Computed values

Q: What does HSE give for Cs2GeTe3 in C2/m?
A: The total magnetic moment per atom is 0.0 μB/atom.

Q: What does r2SCAN+rVV10 give for SSeSn in P-3m1?
A: The total magnetic moment per atom is 0.0 μB/atom.

Q: What does r2SCAN+rVV10 give for Cl4Cs6F30OReTa5 in P1?
A: The total magnetic moment per atom is 0.0 μB/atom.

Task: estimate the r²SCAN result for BeCl2In in P-4m2.
Answer: total magnetic moment per atom 0.0 μB/atom

Q: What does r2SCAN+U give for NiAs2O4 in P42/mbc?
A: The total magnetic moment per atom is 0.0 μB/atom.

Task: estimate the r²SCAN result for W6Fe7 in R-3m.
Answer: total magnetic moment per atom 0.0 μB/atom

Task: estimate the r²SCAN result for Cl4Cu7S3 in P3m1.
Answer: total magnetic moment per atom 0.0 μB/atom

Task: estimate the r²SCAN result for BIrLa in Cmce.
Answer: total magnetic moment per atom 0.0 μB/atom

Task: estimate the r²SCAN result for BaO5PdSm2 in P4/mbm (remark: 4f moments left out).
Answer: total magnetic moment per atom 0.0 μB/atom

Task: estimate the r2SCAN+rVV10 result for LiW2O4I2Br3 in P-1.
Answer: total magnetic moment per atom 0.0 μB/atom

Task: estimate the HSEsol result for CdCu4O8Zn in I-4.
Answer: total magnetic moment per atom 0.0 μB/atom

Task: estimate the r2SCAN+rVV10 result for RbSb3Se5 in P21/c.
Answer: total magnetic moment per atom 0.0 μB/atom